{"formula": "Ti3ZrN2S2", "sg": "P3m1", "xc": "r2SCAN", "phonon-limited resistivity at 300 K [μΩ cm]": 25.1}
{"formula": "Pt6YB2", "sg": "P6/mmm", "xc": "PBEsol", "phonon-limited resistivity at 300 K [μΩ cm]": 8.3}
{"formula": "In2Ir", "sg": "P4/mmm", "xc": "r2SCAN", "phonon-limited resistivity at 300 K [μΩ cm]": 9.9}
{"formula": "fcc gold", "xc": "PBEsol", "phonon-limited resistivity at 300 K [μΩ cm]": 2.4, "experiment": "resistivity 2.35 μΩ cm (DC)"}
{"formula": "rock-salt zirconium nitride", "sg": "Fm-3m", "case": "ε_[111] = -1.5%, uniaxial", "xc": "r2SCAN", "phonon-limited resistivity at 300 K [μΩ cm]": 14.2, "experiment": "unstrained ZrN (Fm-3m): resistivity 21.1 μΩ cm (298 K)"}
{"formula": "Ag5Pt", "sg": "P-6m2", "xc": "PBEsol", "phonon-limited resistivity at 300 K [μΩ cm]": 2.7}
{"formula": "NbV3N4", "sg": "Pmm2", "xc": "PBEsol", "remark": "doubtful", "phonon-limited resistivity at 300 K [μΩ cm]": 24.0}
{"formula": "vanadium monoselenide (VSe)", "sg": "Pnma", "xc": "r2SCAN", "remark": "doubtful", "phonon-limited resistivity at 300 K [μΩ cm]": 64.0}
{"formula": "GaPdPt2", "sg": "P4/mmm", "xc": "r2SCAN", "phonon-limited resistivity at 300 K [μΩ cm]": 5.1}
{"formula": "Cd5Au", "sg": "P-62m", "xc": "r2SCAN", "phonon-limited resistivity at 300 K [μΩ cm]": 7.5}
{"formula": "Zn2Ni3La", "sg": "Cmmm", "xc": "PBEsol", "phonon-limited resistivity at 300 K [μΩ cm]": 22.9}
{"formula": "Ir2Rh3Al5", "sg": "P4/mmm", "xc": "PBEsol", "phonon-limited resistivity at 300 K [μΩ cm]": 5.6}